Calculated properties

Task: estimate the DFT-LDA result for rutile SnO₂ (remark: doubtful: it includes the strain energy of another functional's geometry).
Answer: energy per atom referenced to the Fd3̄m structure -263.5 meV/atom